DFT results

| Compound | Symmetry | System | Method | Remark | Result |
|---|---|---|---|---|---|
| Mg3 O12 Si2 Ti2 Zn1 | P1 | - | SevenNet-l3i5+D3(BJ) (machine-learned potential) | - | lowest zone-center optical phonon frequency (negative if imaginary) 114.3 1/cm |
| ordered AlSb0.25As0.75 | Amm2 | - | GFN1-xTB (tight binding) | - | lowest zone-center optical phonon frequency (negative if imaginary) -37.93 1/cm |
| Al2 As5 B2 Sb1 | R3m | - | PET-OMat-S (machine-learned potential) | - | lowest zone-center optical phonon frequency (negative if imaginary) 16.64 1/cm |
| intermetallic Ba6MgAg | I4/mmm | - | PET-OMat-S (machine-learned potential) | - | lowest zone-center optical phonon frequency (negative if imaginary) 34.99 1/cm |
| intermetallic Co4Pt5Cd | P4/mmm | - | DFT-PBEsol | - | lowest zone-center optical phonon frequency (negative if imaginary) 40.42 1/cm |
| ordered Hf0.5Zr0.5Ni2 | P-3m1 | - | DFT-PBEsol | - | lowest zone-center optical phonon frequency (negative if imaginary) 64.21 1/cm |
| Al2 Fe1 Hf2 Ir2 Mn1 | P-4m2 | - | PET-OMat-S (machine-learned potential) | - | lowest zone-center optical phonon frequency (negative if imaginary) 98.12 1/cm |
| vacancy-ordered double perovskite Cs2HfBr6 | Fm-3m | - | DFT-PBEsol | - | lowest zone-center optical phonon frequency (negative if imaginary) 30.44 1/cm; mean electronic dielectric constant ε_∞ 3.533; directionally averaged long-wavelength refractive index 1.879; optical anisotropy Δn (n_e − n_o) 0.000 |
| zinc indium selenide (ZnIn2Se4) | R3m | - | SevenNet-0+D3(BJ) (machine-learned potential) | - | lowest zone-center optical phonon frequency (negative if imaginary) 15.87 1/cm |
| C3H6N8O | P2_1/c | at 2 GPa | r²SCAN+D3(BJ) | - | lowest zone-center optical phonon frequency (negative if imaginary) 60.55 1/cm |
| lutetium indium nitride (Lu3InN2) | P6_3/mmc | - | PET-OMat-S (machine-learned potential) | - | lowest zone-center optical phonon frequency (negative if imaginary) 30.10 1/cm |
| ordered Mg0.125Hg0.875O | Cm | - | SevenNet-l3i5 (machine-learned potential) | - | lowest zone-center optical phonon frequency (negative if imaginary) -25.74 1/cm |
| TiPt2Al | P4/mmm | -3% biaxial strain in the (001) plane, other dimensions held | rev-vdW-DF2 | - | lowest zone-center optical phonon frequency (negative if imaginary) 87.47 1/cm |
| FeSn2 | Fddd | - | PET-OMat-S (machine-learned potential) | - | lowest zone-center optical phonon frequency (negative if imaginary) 71.98 1/cm |
| Ba2HfSTe2Se | Immm | - | PET-MAD-S 1.6 (machine-learned potential) | - | lowest zone-center optical phonon frequency (negative if imaginary) 46.82 1/cm |
| Ge1 Se1 Zn1 | P3m1 | - | DFT-PBEsol | - | lowest zone-center optical phonon frequency (negative if imaginary) 53.48 1/cm |
| Ca6NAsBi2 | Fm-3m | - | MACE-MPA-0 (machine-learned potential) | - | lowest zone-center optical phonon frequency (negative if imaginary) -45.66 1/cm |
| tantalum aluminum carbide (Ta5Al2C3) | R-3m | - | SevenNet-l3i5 (machine-learned potential) | - | lowest zone-center optical phonon frequency (negative if imaginary) 39.52 1/cm |
| Ga1 O1 Se1 | P1 | - | DFT (r2SCAN) | doubtful: the k-mesh, or the interpolation on it, may be too coarse | lowest zone-center optical phonon frequency (negative if imaginary) 49.58 1/cm |
| Rb1 Si1 Te2 | I4/mcm | - | PET-OMat-S (machine-learned potential) | - | lowest zone-center optical phonon frequency (negative if imaginary) -65.00 1/cm |
| intermetallic CrPtGa | P3m1 | - | hybrid DFT (HSE06) | - | lowest zone-center optical phonon frequency (negative if imaginary) 62.92 1/cm |
| intermetallic Co2CuIn2 | I4/mmm | - | PET-OMat-S (machine-learned potential) | - | lowest zone-center optical phonon frequency (negative if imaginary) 83.17 1/cm |
| barium strontium copper phosphide (BaSrCuP2) | Cmc2_1 | - | SevenNet-l3i5 (machine-learned potential) | - | lowest zone-center optical phonon frequency (negative if imaginary) 49.65 1/cm |
| C6H4F4Br2P2 | P-1 | - | rVV10 | - | lowest zone-center optical phonon frequency (negative if imaginary) 27.99 1/cm |